First-principles data

DFT (PBE) predicts that Pd6SiGe2 (P-6) (remark: doubtful: it includes the strain energy of another functional's geometry) has a formation energy of -0.56 eV per atom. DFT (PBEsol) predicts that TiGeSb (P4/nmm) has a formation energy of -0.51 eV per atom. DFT-LDA gives BiCdS$_{2}$Br (C2/m) (remark: doubtful: it includes the strain energy of another functional's geometry) a formation energy of -0.70 eV per atom. PET-OMat-S (machine-learned potential) gives ordered CdTe$_{0.75}$Se$_{0.25}$ (P6$_{3}$mc) a formation energy of -0.50 eV per atom.